formula; symmetry; system; functional; remark; result
ZrF4 (β polymorph), (100) surface; -; reaction Zr(HCOO)* + F* + HCOOH(g) → Zr(HCOO)2* + HF(g) at a top Zr atom (originally bonded to 6 F), 1.54 nm² cell; r²SCAN+rVV10; not checked against measurements; reaction energy for uptake of the ligand -0.09 eV
RuAl (210) surface; Pm-3m; unreconstructed, vicinal to (110), lowest-energy edge termination in PBEsol at midway chemical potentials, whose least coordinated atom is Al with 8 neighbours, with 0.5 more Al atoms per period than the crystal and its terraces would have; PBEsol; not checked against measurements; vacuum work function 4.3 eV
ZrSi2; Cmcm; P on Si's site, the 4c Si site whose nearest neighbor is Si at 2.39 Å; RPBE + defect scattering theory; not checked against measurements; Δρ0,avg/c in the dilute limit 3.47 μΩ cm per at.%
(021) twin boundary of monoclinic ZrO2; -; -; r2SCAN; not checked against measurements; bulk work of separation W_sep for the same planes as the GB 3.92 J/m^2
amorphous SiO2 with 4.1 OH per nm²; -; "band of the rock of CH3 bonded to Si (the highest in wavenumber of 3 such; 2 modes per cell) at the reacting site before the step O-H* + O-SiMe2(NMe2)* → (O)2SiMe2* + HNMe2 (earlier: SiMe2(NMe2)2 binds at O-H and loses NMe2 as HNMe2), 1.5 nm² cell"; PBEsol; "such values missed their lab check in r2SCAN+rVV10; one small patch, and a learned potential made the glass"; intensity-weighted harmonic frequency ΣI_iω_i/ΣI_i 813 cm-1
Y-doped polar orthorhombic ZrO2 (Pca2₁) with Y on 6.25% of cation sites and charge-compensating vacancies on 1.56% of O sites; -; (111) film at -2% biaxial strain, one quasi-random Zr30Y2O63 cell, lowest unconstrained path found for polarization reversal in 32 formula units; PBEsol; not checked against measurements; ΔEsw (switching barrier) 22.3 meV per formula unit
non-crystalline In–Ga–Zn oxide with [In]:[Ga]:[Zn] = 5:1:6; -; "Zn atom (bonded to 4 O; 2.52 Å from the defect) at interstitial H (charge +1; as a hydroxyl; nearest metals Zn at 2.2 Å, Zn at 2.5 Å, In at 2.6 Å, In at 2.7 Å and Ga at 2.9 Å)"; HSE06 on r²SCAN geometries; "such values missed their lab check; a learned potential made the glass"; ⁶⁷Zn quadrupolar coupling constant C_Q 29.5 MHz
(0001)-oriented wurtzite AlN between short-circuited nitrogen-terminated NbN(111) electrodes; -; 8 cation planes thick, rock-salt NbN strained to fit the film, abrupt single-domain model; r²SCAN+rVV10; "the same calculation in HSE06 missed its lab check; an electrode reconstructed"; "Schottky barrier for electrons ΦBn (P away from the contact) 4.28 eV; φBn at the interface where P points from the film into the electrode 3.27 eV; Schottky barrier for holes ΦBp (P away from the contact) 0.62 eV; hole injection barrier at the electrode to which the polarization points 1.63 eV"
bare Mo(110) slab; -; Mo(C6H6)2 adsorbed, 1.12 nm² cell, gas at 10 Pa; transition-state theory on r²SCAN+rVV10; "a structure isn't fully relaxed; crowded by its periodic images; the adsorbed molecule has a nearly broken bond"; lg θeq for molecular adsorption at 250 °C, with no reactions considered 0.0
beta-Si3N4; P63/m; Si on N's site, on the N site with 3 Si neighbours at a mean 1.74 Å, net spin 1 μB at charge 0 and 0 μB at charge -1, in a metastable form at charge 0; DD-r²SCAN; one charge is never the lowest (negative U); "acceptor ionization energy (0/1-) 3.19 eV; E_CBM - E(0/1-) 3.76 eV"
hydroxylated monoclinic HfO2(-111), with 2.3 terminal OH and 2.3 bridging OH per nm²; -; Hf atom (bonded to 4 F, and to 2 O of the surface) of intact adsorbed HfF4, coverage 0.76 per nm²; HSE06 ΔSCF on r²SCAN+rVV10 geometries; "not checked against measurements; less sure for a transition metal in a compound"; Hf 4f7/2 core-level shift with respect to Hf bound to 4 F atoms in gaseous HfF4 -2.93 eV
amorphous phase of InGaZnO4 (270 K/ps quench); -; "O atom (neighbours In at 2.09 Å (which has 3 O), In at 2.09 Å (6 O), In at 2.12 Å (6 O); 2.88 Å from the defect) at an O vacancy holding one H (charge 0; as H on metal; the missing O was bonded to 1 In, 1 Ga and 2 Zn; nearest metals Ga at 1.9 Å, Zn at 2.4 Å, Zn at 2.5 Å, In at 2.9 Å and Ga at 3.4 Å)"; LAK on r²SCAN geometries; "a learned potential made the glass; this form is never the stable one in HSE06"; "Ns↑ − Ns↓ in the atom's PAW sphere 0.006 electrons; spin-up minus spin-down p occupancy of the atom's PAW sphere 0.056 electrons"
diamond cubic Si; Fd-3m; C on Si's site next to interstitial Co, charge 0, spin 1/2, about C2v symmetry, nucleus: Si with 4 Si at 2.35 to 2.40 Å and 1 Co at 2.50 Å, 2.5 Å from the atom with the most spin; PBEsol on HSE06 geometries; -; site spin magnetisation (Voronoi-cell integration) -0.012 electrons
CH3CCCCH2 adsorbate on the Co/Si-terminated CoSi2(110) facet; -; -; RPBE//rev-vdW-DF2; the same calculation in rev-vdW-DF2 missed its lab check; E_form using CH4 gas and H2 gas as references 6.72 eV
BPSG dielectric containing three boron and two phosphorus atoms per 14 silicon atoms (represented by Si28B6P4O75); -; reaction B-O + H2O → B-OH + H-O of one molecule with one B-O bond, at one 1.35 Å bond picked as typical, with the attacked B bonded to 3 O, and the leaving O to 1 B and 1 Si at an angle of 142° to the bond, in the product; r²SCAN+rVV10; the glass is a bond-switching model; "net charge on the attacked B by Bader partitioning 2.42 e; q_Bader(leaving O) -1.46 e; Bader charge of the molecule-derived O -1.44 e; net Bader charge on the transferring H 0.66 e"
gaseous AlMe2(OiPr); -; name: isopropoxodimethylaluminium (DMAI); ωB97X-D3(BJ); -; "Al Hirshfeld charge 0.61 e; Hirshfeld partial charge on each Me ligand -0.18 e; Hirshfeld (stockholder) charge of the isopropoxy moiety -0.25 e"
the reaction CH2NH2* → CHNH2* + H* on Al/Rh-terminated RhAl(110); -; -; optB88-vdW//rev-vdW-DF2; not checked against measurements; ΔE of reaction with adsorbates at infinite separation 0.14 eV
the reaction TaBr5(g) + 5 Al(CH3)3(g) → Ta(s) + 5 Al(CH3)2Br(g) + 5 CH3(g); -; -; rev-vdW-DF2; this method missed its lab check, putting depositions too far uphill; "E_elec(products) − E_elec(reactants) 6.94 eV; Gibbs free energy of reaction at 200 °C and 1 bar partial pressure of each gas 3.70 eV; Gibbs free energy of reaction at 300 °C and 1 bar partial pressure of each gas 3.11 eV; Gibbs free energy of reaction at 400 °C and 1 bar partial pressure of each gas 2.52 eV"
GeO2 glass; -; reaction Ge-O + HF → Ge-F + H-O of one molecule with one Ge-O bond, mean over 3 typical bonds; r²SCAN on r²SCAN+rVV10 geometries; "the same calculation in r2SCAN+rVV10 missed its lab check on reaction energies; a learned potential made the glass; at some sites the attacked bond doesn't fully break"; ΔE_rxn (vs. free molecule + empty glass, negative = favourable) -0.04 eV
aqueous oxidation of the Si-Si bond of SiH(OH)-SiH2 in the ring SiH(OH)(SiH2)3 (a cluster model of amorphous silicon) by HO2⁻; -; 3 further explicit waters, etchant at 1 mol/L, multistep oxidation; r²SCAN-D4/SMD//B3LYP-D4; this method missed its lab check; "activation free energy at 25 °C (largest rise from the reactants or any earlier minimum) 26.7 kJ mol⁻¹; base-10 logarithm of the per-bond Eyring rate in s⁻¹ at 25 °C and an etchant concentration of 1 mol L⁻¹ 8.1"
a-Ga-Zn-O (cation ratio Ga:Zn = 1:5); -; "O atom (bonded to 3 Zn; 3.39 Å from the defect) at an O vacancy holding two H (charge 0; as two H on metals; the missing O was bonded to 4 Zn; nearest metals Zn at 1.7 Å, Zn at 1.8 Å, Zn at 2.8 Å, Zn at 2.9 Å and Zn at 3.7 Å)"; LAK on r²SCAN geometries; "such values missed their lab check; a learned potential made the glass"; C_Q (e²qQ/h) of ¹⁷O 2.33 MHz
wurtzite AlN with Sb on 4.17% of the cation sites; -; stress-free, one quasi-random Al46Sb2N48 cell; r²SCAN+rVV10; the same calculation in HSE06 missed its lab check; calculated energy gap (counting any defect levels) 2.4 eV
ordered Ga0.125Al0.875N; Cm; Na_Ga, an ordered alloy; HSE06; -; free-to-bound emission linewidth at room temperature (electron capture in charge state -1) 0.59 eV
Si4O5N2 on Si(001); -; "Si atom (bonded to 2 O at 1.63 to 1.64 Å and 2 N at 1.71 to 1.75 Å; 3.9 Å from the defect's centre; 1.9 Å into the amorphous Si4O5N2 from the interface) at interstitial H (charge -1; 1.9 Å into the Si from the interface) in a stack"; PBEsol ΔSCF on HSE06 geometries; "atoms' shifts narrowly missed their lab check; one small model of the interface; the frozen core made Si's shifts 12% too large in test molecules; includes this model's interface dipole"; "ΔBE(Si 2p) vs. the interior mean of defect-free Si 2.41 eV; Si 2p initial-state shift with respect to the average binding energy in the interior of the silicon without the defect 0.86 eV; final-state contribution to the Si 2p core-level shift relative to the mean line inside defect-free Si 1.55 eV"